| Formula | Symmetry | System | Method | Remark | Result | measured |
|---|---|---|---|---|---|---|
| (101̄4) surface of MgCl₂ | - | reaction Mg* + Cl* + Hacnac(g) → Mg(acnac)* + HCl(g) (acnac = 4-iminopent-2-en-2-olate) at a top Mg atom (originally bonded to 5 Cl), lateral cell area of 1.56 nm² | rev-vdW-DF2//r²SCAN+rVV10 | not checked against measurements | reaction energy ΔE for taking up the ligand 0.10 eV | - |
| a-InGaZnO (In:Ga:Zn = 1:3:2) | - | Ga atom (neighbours O at 1.86, 1.88, 1.88 and 1.94 Å; nearest metal Ga at 3.04 Å; 3.99 Å from the defect) at an O vacancy holding one H (charge 0; as H on metal; the missing O was bonded to 1 Ga and 3 Zn; nearest metals Zn at 1.4 Å, Ga at 1.8 Å, Ga at 3.2 Å, Zn at 3.4 Å and Ga at 3.6 Å) | HSE06 on r²SCAN geometries | not checked against measurements; a learned potential made the glass; this method's Ga and In couplings were 30 to 70% too small in two measured radicals; the isotropic part lacks core polarization; this form is never the stable one in HSE06 | ⁶⁹Ga Fermi-contact hyperfine constant 45.3 MHz; ⁶⁹Ga principal HFCC (smallest in magnitude) 43.4 MHz; ⁶⁹Ga hyperfine tensor eigenvalue of second-largest magnitude 43.9 MHz; largest-magnitude ⁶⁹Ga A-tensor principal component 48.5 MHz | - |
| amorphous In-Zn mixed oxide with a molar In-to-Zn ratio of 5:1 | - | In atom (bonded to 5 O; 2.82 Å from the defect) at interstitial H (charge +1; as a hydroxyl; nearest metals In at 2.6 Å, In at 2.7 Å, In at 2.7 Å, In at 2.8 Å and In at 3.0 Å) | LAK on r²SCAN geometries | such values missed their lab check, which had only other elements; a learned potential made the glass | ¹¹⁵In C_Q -186 MHz | - |
| one titanium atom incorporated on the tungsten sublattice of tetragonal WSi₂ at 1.2 Å below the silicon-terminated (112) face | - | - | BEEF-vdW on rescaled rev-vdW-DF2 geometries | the same calculation in rev-vdW-DF2 missed its lab check on pure metals | formation energy of substitutional Ti on the W site (referenced to the elemental solids) -0.58 eV; ΔE_seg (this site minus the equivalent site at 5.1 Å depth) -0.30 eV | - |
| MgO | Fm-3m | vacancy of Mg next to a vacancy of Mg, charge -2, spin 1, about D2h symmetry, nucleus: O with 6 Mg at 2.09 to 2.16 Å, 2.68 Å from the atom with the most spin, mean of 2 alike | DFT-HSE06 | - | isotropic hyperfine parameter a for ¹⁷O -9.31 MHz; b(¹⁷O) in A∥ = a + 2b -8.80 MHz; e²qQ/h for ¹⁷O -1.93 MHz; nuclear quadrupole coupling asymmetry η 0.27; local spin population from Voronoi analysis 0.102 electrons; integrated s spin density inside the atomic PAW sphere 0.003 electrons | - |
| monoclinic ZrO₂ (P21/c) alloyed with Ca and W at 6.25% and 6.25% of the metal sites, respectively | - | stress-free, Zr₂₈Ca₂W₂O₆₄ SQS supercell, one configuration | DFT-HSE06 | not checked against measurements | theoretical energy band gap (counting any defect levels) 4.04 eV | - |
| cubic scandium(III) oxide | - | H in an interstitial position paired with F on the O site (Hᵢ–F(O)), charge-state-specific ground-state geometry | DFT-r2SCAN | not checked against measurements | P_min (q = 0), lowest principal value of the elastic dipole tensor Pij (P > 0 for expansion) 3.4 eV; intermediate principal elastic dipole component, charge 0 (sign convention: positive = expansive) 4.7 eV; P1 in the 0 charge state (elastic dipole principal values ordered P1 ≥ P2 ≥ P3, positive for dilatation of the crystal) 6.1 eV | - |
| Al_Ru in Ru(101̄1) (site depth 2.3 Å) | - | - | r²SCAN+rVV10 on rescaled rev-vdW-DF2 geometries | the same calculation in rev-vdW-DF2 missed its lab check on pure metals | formation energy of substitutional Al on the Ru site (referenced to the elemental solids) -0.67 eV; ΔE_seg (this site minus the equivalent site at 4.4 Å depth) 0.04 eV | - |
| gas-phase reaction Cu(nacnac)(py) → Cu(nacnac) + pyridine | - | nacnac: N,N'-dimethyl-2,4-pentanediiminato, py: pyridine | a collision-limit estimate on ωB97M-V//PBE0-D3(BJ) | not checked against measurements | maximum possible log10 k∞ at 200 °C, k∞ in s⁻¹ 9.1; maximum possible log10 k∞ at 300 °C, k∞ in s⁻¹ 10.7; maximum possible log10 k∞ at 400 °C, k∞ in s⁻¹ 11.9 | - |
| rhombohedral IGZO (ZnInGaO₄) | R3m, rhombohedral | La on the Zn site (LaZn) | DFT-HSE06 | - | shortest La–O separation, defect charge +1 2.20 Å; magnitude of the La displacement from its lattice site for defect charge +1 0.11 Å | - |
| tetragonal titanium(II) hydride | - | - | DFT-r2SCAN | - | a 3.191 Å; lattice parameter c 4.185 Å | a = 4.44 Å (ε, face-centred tetragonal, face-centred tetragonal cell, cathodically formed hydride layer) |
| α-aluminium oxide | R3̄c, rhombohedral | P on the Al site (PAl), overall spin moment 0 μB when the defect charge is +2, 1 μB when it is +1 | HISS | one charge is never the lowest (negative U); such values missed their lab check | vertical absorption energy for exciting an electron from the defect at charge +1 to the conduction band 6.76 eV; vertical photoluminescence energy for hole capture at charge +1 2.68 eV | - |
| amorphous In-Ga mixed oxide with a molar In-to-Ga ratio of 1:5 | - | Ga atom (with a share of the trapped electrons; neighbours O at 1.90, 1.90 and 1.92 Å; nearest metal Ga at 2.56 Å; 1.35 Å from the defect) at an O vacancy (charge 0; the missing O was bonded to 4 Ga; nearest metals Ga at 1.3 Å, Ga at 1.6 Å, Ga at 2.3 Å, Ga at 2.3 Å and Ga at 3.4 Å) | HSE06 on r²SCAN geometries | such values missed their lab check; a learned potential made the glass; the sign means little, as η is near 1 | ⁷¹Ga quadrupolar coupling constant C_Q -20.8 MHz; asymmetry parameter of the nuclear quadrupole interaction 1 | - |
| orthorhombic MgAlSi | Pnma, orthorhombic | (111) single crystal, in-plane transport perpendicular to [11̄0], fully diffuse surface scattering (p = 0) | r²SCAN + a Boltzmann size-effect model | not checked against measurements; its bulk resistivity comes from a calculation that missed its lab check | ρ(295 K) of a square wire, w = h = 5 nm 38.3 μΩ·cm; ρ(295 K) of a square wire, w = h = 10 nm 24.5 μΩ·cm; ρ(295 K) of a square wire, w = h = 20 nm 17.6 μΩ·cm | - |
| 4H-carborundum | - | Cr on the Si site (CrSi), at a cubic (k) Si lattice site, total spin moment 2 μB in the 0 charge state and 3 μB in the -1 charge state | DFT-HSE06 | - | (0/−) charge transition level above the VBM 2.35 eV; (0/−) charge transition level below the CBM 0.79 eV | SiC (4H, P63mc): defect level below the conduction band = 0.74 eV (for Cr, acceptor, Cr3 centre, DLTS and radiotracer), defect level below the conduction band = 0.18 eV (for Cr, acceptor) |
| an extra Mg atom in amorphous GeO2 | - | charge 0, mean over cells' lowest sites | DFT-r2SCAN | this method missed its lab check; a learned potential made the glass | shortest Mg–X distance (X = any atom) 1.88 Å | - |
| zinc- and tantalum-codoped wurtzite GaN, with 33.3% and 16.7% of cation sites occupied, respectively | - | stress-free, Ga₂₄Zn₁₆Ta₈N₄₈ SQS supercell, one configuration | r²SCAN+rVV10 | not checked against measurements | thickness coupling coefficient kt² 5.9 % | - |
| one added water molecule (whole or as two hydroxyls) in amorphous In-Ga-Zn oxide (In:Ga:Zn = 4:1:1) | - | at a site beside a void where it rests at charge 0 as two hydroxyls, with O bonded to In at 2.06 Å, In at 2.18 Å, and O bonded to Zn at 1.98 Å, In at 2.10 Å, Fermi level at the conduction band minimum, against water vapour | HISS | a learned potential made the glass; not checked against measurements, and a related check on crystals missed; without dispersion; one site in one model; includes a lasting rearrangement of the glass | E_form, charge state 0 -2.32 eV | - |
| amorphous In-Zn oxide (In:Zn = 2:1) | - | O atom (bonded to 3 In and 1 Zn; 2.74 Å from the defect) at an O vacancy holding one H (charge -1; as H on metal; the missing O was bonded to 3 In; nearest metals In at 2.0 Å, In at 2.0 Å, In at 2.2 Å, In at 3.3 Å and In at 3.8 Å) | DFT-r2SCAN | such values missed their lab check; a learned potential made the glass; the structure isn't a minimum in HSE06; it may ionize in a larger cell; metals trap two of the electrons, and in HSE06 such forms are almost never as stable as charge +1; includes a lasting rearrangement of the glass | C_Q(¹⁷O) 2.79 MHz; asymmetry parameter of the nuclear quadrupole interaction 0.59 | - |
| amorphous SiO₂ with 4.1 OH per 100 Å² of surface | - | reaction Ru(tmm)(CO)3 → Ru(tmm)(CO)2* + CO (Ru(tmm)(CO)3 = tricarbonyl(trimethylenemethane)ruthenium) at a full inhibitor layer of methanesulfonic acid (bound by MeSO3H + OH* → CH3SO3* + H2O; 3.4 per nm²), less one molecule per cell,, 1.45 nm² supercell, gas pressure 10 Pa | transition-state theory on r²SCAN+rVV10 | not checked against measurements; a product has no bond to the surface, and might desorb; one patch of a glass that a learned potential made; the slab has a lower form; with estimated vibrations | log10(k_rev/s⁻¹) at 250 °C 11.2; activation energy from the local Arrhenius slope for gaseous product desorption at 250 °C 0.26 eV; log10(ν_des / s⁻¹) of the gaseous product at 250 °C 15.1; log10[k_des(product) (s⁻¹)] at 250 °C 12.6 | - |
| gas-phase NH₃ activation by CuCl through oxidative addition to yield CuH(NH₂)Cl | - | - | ωB97M-V//ωB97X-D3(BJ) | this method missed its lab check on activation energies | enthalpy barrier at 298 K with respect to the free reactants on the triplet potential energy surface 276.5 kJ mol⁻¹ | - |
| bare TiN(100) | - | bis(ethylcyclopentadienyl)ruthenium adsorbed on a full inhibitor layer of isopropanol (bound by iPrOH → C3H7O* + ½ H2; 5.0 per nm²), 1.78 nm² cell, gas at 10 Pa | transition-state theory on optB88-vdW//r²SCAN+rVV10 | not checked against measurements; its electronic state is in doubt; with estimated vibrations | log10 of the equilibrium fractional coverage by the intact molecule at 250 °C, ignoring reactions -7.7 | - |
| surface reaction Al(CH₃)(ads) + H(ads) → Al(ads) + CH₄(ads) on Ni(111) | - | - | RPBE//rev-vdW-DF2 | this method puts whole depositions too far uphill | ΔE_rxn (species adsorbed separately) 0.68 eV | - |
| cubic IrAl | Pm3̄m, cubic | unsupported (110) film with a thickness of 0.85 nm, made, 4 ML thick | DFT-r2SCAN | - | density of states at the Fermi level 0.376 states/(eV atom) | - |
| monolayer HfS2 on a polar monolayer of CuInP2S6 | - | √3×√3 on 1×1 cells, rotated by 30°, the polar layer strained to fit, as the polar layer's dipole switches from away from HfS2 to toward it | rev-vdW-DF2 with spin-orbit coupling | not checked against measurements | change in the valence band discontinuity ΔEv (HfS₂ minus polar layer) -0.441 eV; CBO change (HfS₂ minus polar layer) -0.501 eV; relative electrostatic potential shift ΔV_avg (HfS₂ atomic-site average minus polar-layer atomic-site average) 0.490 V | - |
| reaction Ti(N(CH3)2)2Cl2(g) + 3/2 Si2H6(g) → TiSi2(s) + 2 CH3NCH2(g) + SiCl2(g) + 11/2 H2(g) | - | - | ωB97M(2) with measured sublimation enthalpies and rev-vdW-DF2's formation energy of the solid | the same calculation in ωB97M-V missed its lab check | reaction enthalpy ΔH at T = 298 K 3.09 eV | - |
| GaN | P63mc | wurtzite structure, under a constant hydrostatic tension of 2 GPa, in tension along [0001], other stresses relaxed, stress and strain counted from the hydrostatic state | DFT-r2SCAN | - | length of the most stretched Ga–N bond at 12.5% tensile strain 2.210 Å; length of the most stretched Ga–N bond at 13.2% tensile strain 2.236 Å; length of the most stretched Ga–N bond at 13.8% tensile strain 2.261 Å; length of the most stretched Ga–N bond at 14.4% tensile strain 2.288 Å; length of the most stretched Ga–N bond at 15% tensile strain 2.321 Å | - |
| a-InGaZnO (In:Ga:Zn = 3:1:1) | - | In atom (neighbours O at 2.06, 2.09, 2.11, 2.13 and 2.16 Å; nearest metal In at 3.20 Å; 2.17 Å from the defect) at an O vacancy (charge +1; the missing O was bonded to 2 In, 1 Ga and 1 Zn; nearest metals Ga at 1.6 Å, In at 2.2 Å, In at 2.3 Å, Zn at 2.6 Å and Ga at 3.2 Å) | DFT-r2SCAN | not checked against measurements; a learned potential made the glass; the structure isn't a minimum in HSE06; it may ionize in a larger cell; this method's Ga and In couplings were 30 to 70% too small in two measured radicals; the isotropic part lacks core polarization; this form is never the stable one in HSE06 | ¹¹⁵In hyperfine tensor average (Axx + Ayy + Azz)/3 99.0 MHz; weakest principal hyperfine coupling to the indium-115 nucleus 94.0 MHz; second-strongest principal hyperfine coupling to the indium-115 nucleus 96.0 MHz; largest-magnitude principal value of the ¹¹⁵In hyperfine tensor 106 MHz | - |
| Si(001)-(2×1) with SB steps lacking rebonded edge atoms and H passivation away from the reaction site | - | reaction AsH2C(CH3)3(g) → AsHC(CH3)3* + H* (dissociative adsorption) at two neighbouring atoms of a step's edge (bare Si and bare Si), 4.73 nm² slab cell | HSE06-D3(BJ)//r²SCAN+rVV10 | not checked against measurements | reactant adsorption energy (negative if bound) -1.42 eV; reaction energy ΔE, separated reactants → product -2.74 eV | - |
| SnO₂ (tetragonal, P42/mnm) with 3.12% Sb occupancy of the Sn site (8.6×10²⁰ cm⁻³) | - | periodically doped with neutral impurities, r2SCAN cell parameters from before doping, excluding SOC | HSE06 on r²SCAN geometries | not checked against measurements | Fermi velocity relative to that of the undoped band, corrected for supercell zone folding 1.02; unfolded-band spectral weight at kF 95 %; Sb contribution to the band at the Fermi level 5.8 %; percentage contribution of the replaced atom to the undoped band at the Fermi level 1.8 % | - |
| wurtzite zinc monoxide | - | Zr on the Zn site (ZrZn) | DD-RSH-CAM | - | shortest Zr–O separation, defect charge +2 1.96 Å; magnitude of the Zr displacement from its lattice site for defect charge +2 0.05 Å | - |
| the gas-phase reaction SiMe(OMe)3 + H2O → Si(OH)(OMe)3 + CH4 | - | - | ωB97M(2)//PBE0-D3(BJ) | - | ΔH_rxn at 298 K -111.1 kJ mol⁻¹ | - |